Relaxed structures from a DFT study of the step O-MoCl4* + SiH4 → O-MoHCl3* + SiH3Cl (earlier: MoCl5 binds at O-H and loses Cl as HCl) on α-cristobalite SiO2(101) with 4.9 single silanols per nm²

They can include metastable forms, forms that only their symmetry keeps from distorting, and reference structures, such as a clean host or a free molecule. Many lattices were held, and may come from another functional. Learned potentials proposed many of the starting structures, and made any amorphous part.

A slab (3 Cl, 16 H, 1 Mo, 64 O and 32 Si atoms, net moment 1 μB), relaxed in r2SCAN+rVV10 with the first 40 atoms held:
116
Lattice="12.8567 0 0 -2.0524 12.6918 0 0 0 21" pbc="T T F"
H 7.08 2.814 4.75
H 3.353 5.987 4.75
H -0.375 9.16 4.75
H 8.755 12.333 4.75
H 1.73 0.184 5.224
H 10.859 3.357 5.224
H 7.132 6.53 5.224
H 3.405 9.703 5.224
O 5.86 1.102 6.082
Si 6.589 2.542 6.105
O 2.133 4.275 6.082
Si 2.862 5.715 6.105
O 11.262 7.448 6.082
Si -0.866 8.888 6.105
O 7.535 10.621 6.082
Si 8.264 12.061 6.105
O 9.266 0.518 6.524
O 5.539 3.691 6.524
O 1.812 6.864 6.524
O 10.942 10.037 6.524
Si 2.254 0.294 6.593
O 0 2.816 6.648
Si 11.383 3.467 6.593
O 9.129 5.989 6.648
Si 7.656 6.64 6.593
O 5.402 9.162 6.648
Si 3.929 9.813 6.593
O 1.675 12.335 6.648
O 2.383 1.84 7.04
O 11.512 5.013 7.04
O 7.785 8.186 7.04
O 4.058 11.358 7.04
Si 5.232 0.017 7.095
Si 1.505 3.19 7.095
Si 10.634 6.363 7.095
Si 6.907 9.536 7.095
O 7.806 2.577 7.164
O 4.078 5.75 7.164
O 0.351 8.923 7.164
O 9.48 12.096 7.164
Si 9.108 1.719 7.604
O 10.41 2.676 7.616
Si 5.379 4.894 7.605
O 6.681 5.849 7.616
Si 1.649 8.063 7.6
O 2.949 9.025 7.62
Si 10.775 11.24 7.594
O -0.768 12.184 7.62
O 5.245 0.616 8.601
O 1.545 3.837 8.569
O 10.653 7.015 8.571
O 6.954 10.17 8.573
O 8.935 1.133 9.099
O 5.191 4.328 9.107
O 1.444 7.48 9.094
O 10.522 10.669 9.08
O 0.174 2.118 9.99
Si 0.911 3.559 10.022
O 9.271 5.335 10.021
Si 10.03 6.763 10.039
O 5.487 8.535 10.016
Si 6.317 9.927 10.03
Si 4.66 0.418 10.089
O 1.811 11.69 10.146
O 3.649 1.62 10.445
O -0.138 4.734 10.375
O 9.007 7.955 10.408
O 5.313 11.153 10.351
Si 9.472 1.348 10.616
Si 5.73 4.538 10.624
Si 1.975 7.619 10.615
Si 11.075 10.836 10.585
O -0.311 10.149 10.656
O 10.945 0.714 10.814
O 7.193 3.887 10.803
O 3.457 7.019 10.777
O 9.594 2.912 10.981
O 5.856 6.101 11.012
O 2.087 9.194 11.029
Si 1.192 10.52 11.044
O -1.577 12.385 11.003
Si 12.488 1.074 11.113
O 2.087 3.609 11.127
Si 8.729 4.271 11.124
O 11.23 6.783 11.123
Si 4.982 7.453 11.117
O 7.479 9.927 11.147
O 5.844 0.421 11.188
Si 3.416 2.794 11.549
Si -0.35 5.875 11.51
Si 5.134 12.256 11.517
O 8.439 0.581 11.597
O 4.698 3.772 11.608
O 0.955 6.837 11.59
Si 8.804 9.087 11.559
O 10.085 10.079 11.597
O -0.184 1.743 12.584
O 8.837 4.887 12.616
O 5.197 8.039 12.614
O 1.168 11.054 12.626
H 4.963 8.955 12.812
O -0.711 5.188 12.937
O 4.955 11.397 12.882
H 0.661 1.598 13.031
O 3.057 2.173 13
H 9.718 5.067 12.969
O 8.666 8.462 13.037
H -0.357 4.31 13.114
H 7.872 7.955 13.234
H 3.746 1.872 13.606
H 4.722 11.838 13.707
Mo 1.432 11.328 14.372
Cl 4.959 0.325 14.964
Cl 2.977 9.79 15.035
Cl -0.309 12.617 15.096
H 0.564 10.302 15.352

A slab (3 Cl, 16 H, 1 Mo, 64 O and 32 Si atoms, net moment 1 μB), relaxed in rev-vdW-DF2 with the first 40 atoms held:
116
Lattice="12.8567 0 0 -2.0524 12.6918 0 0 0 21" pbc="T T F"
H 7.08 2.814 4.75
H 3.353 5.987 4.75
H -0.375 9.16 4.75
H 8.755 12.333 4.75
H 1.73 0.184 5.224
H 10.859 3.357 5.224
H 7.132 6.53 5.224
H 3.405 9.703 5.224
O 5.86 1.102 6.082
Si 6.589 2.542 6.105
O 2.133 4.275 6.082
Si 2.862 5.715 6.105
O 11.262 7.448 6.082
Si -0.866 8.888 6.105
O 7.535 10.621 6.082
Si 8.264 12.061 6.105
O 9.266 0.518 6.524
O 5.539 3.691 6.524
O 1.812 6.864 6.524
O 10.942 10.037 6.524
Si 2.254 0.294 6.593
O 0 2.816 6.648
Si 11.383 3.467 6.593
O 9.129 5.989 6.648
Si 7.656 6.64 6.593
O 5.402 9.162 6.648
Si 3.929 9.813 6.593
O 1.675 12.335 6.648
O 2.383 1.84 7.04
O 11.512 5.013 7.04
O 7.785 8.186 7.04
O 4.058 11.358 7.04
Si 5.232 0.017 7.095
Si 1.505 3.19 7.095
Si 10.634 6.363 7.095
Si 6.907 9.536 7.095
O 7.806 2.577 7.164
O 4.078 5.75 7.164
O 0.351 8.923 7.164
O 9.48 12.096 7.164
Si 9.109 1.714 7.625
O 10.419 2.676 7.647
Si 5.38 4.889 7.626
O 6.69 5.85 7.648
Si 1.65 8.058 7.621
Si 10.776 11.235 7.616
O 2.958 9.026 7.652
O -0.759 12.184 7.652
O 5.245 0.625 8.614
O 1.55 3.846 8.581
O 10.654 7.025 8.583
O 6.958 10.183 8.583
O 8.924 1.114 9.127
O 5.178 4.309 9.134
O 1.432 7.459 9.121
O 10.508 10.655 9.11
O 0.183 2.1 10.007
Si 0.905 3.562 10.04
O 9.275 5.32 10.042
O 5.491 8.519 10.028
Si 6.31 9.931 10.047
Si 4.651 0.422 10.111
Si 10.022 6.768 10.06
O 1.811 11.674 10.169
O -0.17 4.732 10.386
O 8.976 7.957 10.427
O 5.279 11.152 10.367
O 3.615 1.62 10.467
Si 9.487 1.323 10.65
Si 1.988 7.59 10.649
Si 11.086 10.812 10.621
Si 5.745 4.512 10.657
O -0.3 10.091 10.672
O 10.961 0.657 10.836
O 7.208 3.829 10.821
O 3.474 6.964 10.799
O 9.645 2.895 11.021
Si 12.506 1.053 11.149
O 5.905 6.084 11.052
Si 5.001 7.431 11.148
O 2.131 9.173 11.071
Si 1.204 10.493 11.08
O -1.529 12.366 11.05
O 5.834 0.446 11.231
O 2.077 3.64 11.168
Si 8.745 4.248 11.161
O 11.224 6.812 11.161
O 7.468 9.957 11.186
Si -0.366 5.868 11.548
Si 3.401 2.794 11.593
O 0.964 6.815 11.647
Si 8.787 9.085 11.604
Si 5.12 12.251 11.558
O 8.447 0.567 11.652
O 4.708 3.76 11.666
O 10.092 10.065 11.657
O -0.184 1.741 12.629
O 8.832 4.866 12.667
O 5.212 8.028 12.657
O 1.155 11.021 12.678
H 4.959 8.951 12.851
O 4.927 11.375 12.926
H 9.721 5.046 13.029
O -0.753 5.165 12.976
H 0.67 1.6 13.084
O 3.023 2.17 13.054
H -0.409 4.268 13.141
O 8.632 8.449 13.09
H 7.804 7.975 13.284
H 3.719 1.852 13.66
H 4.691 11.827 13.758
Mo 1.395 11.287 14.438
Cl 4.912 0.293 15.053
Cl 2.939 9.755 15.134
Cl -0.358 12.566 15.159
H 0.507 10.241 15.402

A slab (3 Cl, 16 H, 1 Mo, 64 O and 32 Si atoms, net moment 1 μB), relaxed in PBEsol with the first 40 atoms held:
116
Lattice="12.8567 0 0 -2.0524 12.6918 0 0 0 21" pbc="T T F"
H 7.08 2.814 4.75
H 3.353 5.987 4.75
H -0.375 9.16 4.75
H 8.755 12.333 4.75
H 1.73 0.184 5.224
H 10.859 3.357 5.224
H 7.132 6.53 5.224
H 3.405 9.703 5.224
O 5.86 1.102 6.082
Si 6.589 2.542 6.105
O 2.133 4.275 6.082
Si 2.862 5.715 6.105
O 11.262 7.448 6.082
Si -0.866 8.888 6.105
O 7.535 10.621 6.082
Si 8.264 12.061 6.105
O 9.266 0.518 6.524
O 5.539 3.691 6.524
O 1.812 6.864 6.524
O 10.942 10.037 6.524
Si 2.254 0.294 6.593
O 0 2.816 6.648
Si 11.383 3.467 6.593
O 9.129 5.989 6.648
Si 7.656 6.64 6.593
O 5.402 9.162 6.648
Si 3.929 9.813 6.593
O 1.675 12.335 6.648
O 2.383 1.84 7.04
O 11.512 5.013 7.04
O 7.785 8.186 7.04
O 4.058 11.358 7.04
Si 5.232 0.017 7.095
Si 1.505 3.19 7.095
Si 10.634 6.363 7.095
Si 6.907 9.536 7.095
O 7.806 2.577 7.164
O 4.078 5.75 7.164
O 0.351 8.923 7.164
O 9.48 12.096 7.164
Si 9.112 1.716 7.62
O 10.416 2.678 7.635
Si 5.382 4.892 7.623
O 6.688 5.851 7.635
Si 1.651 8.061 7.617
O 2.956 9.026 7.639
Si 10.778 11.239 7.61
O -0.76 12.185 7.639
O 5.224 0.594 8.622
O 1.555 3.848 8.574
O 10.646 7.013 8.584
O 6.951 10.17 8.585
O 8.948 1.128 9.126
O 5.202 4.338 9.141
O 1.44 7.481 9.122
O 10.526 10.681 9.112
O 0.183 2.109 9.989
Si 0.906 3.566 10.027
O 5.461 8.541 10.037
Si 6.303 9.933 10.047
Si 4.658 0.426 10.13
O 9.241 5.348 10.057
Si 10.018 6.774 10.062
O 1.806 11.697 10.262
O -0.168 4.733 10.364
O 9.001 7.982 10.427
O 5.296 11.168 10.365
O 3.641 1.639 10.473
Si 11.068 10.853 10.631
Si 9.481 1.356 10.654
Si 5.725 4.553 10.676
Si 1.962 7.607 10.658
O -0.324 10.14 10.726
O 3.449 7.003 10.833
O 10.959 0.726 10.887
O 7.185 3.89 10.894
O 9.603 2.925 11.016
O 5.862 6.12 11.077
O 2.081 9.181 11.099
Si 1.179 10.51 11.143
O -1.558 12.401 11.064
O 5.86 0.468 11.219
Si 12.509 1.101 11.161
O 2.071 3.643 11.152
Si 8.731 4.287 11.19
O 11.221 6.801 11.155
Si 4.972 7.471 11.17
O 7.456 9.946 11.185
Si -0.374 5.853 11.531
O 8.455 0.579 11.647
Si 3.395 2.81 11.587
O 0.944 6.809 11.637
Si 8.787 9.101 11.599
Si 5.133 12.265 11.552
O 4.681 3.792 11.666
O 10.064 10.109 11.652
O -0.128 1.814 12.619
O 8.89 4.891 12.69
O 5.196 8.081 12.666
H 4.986 9.022 12.834
O 1.142 10.982 12.757
O -0.763 5.129 12.945
O 4.93 11.399 12.921
H 0.779 1.759 12.989
O 2.986 2.193 13.04
H 9.804 5.054 13
H -0.459 4.207 13.057
O 8.641 8.474 13.086
H 7.812 8.002 13.279
H 3.661 1.813 13.641
H 4.623 11.857 13.729
Mo 1.451 11.36 14.476
Cl 4.958 0.413 14.925
Cl -0.249 12.64 15.245
Cl 3.025 9.937 15.264
H 0.617 10.357 15.517
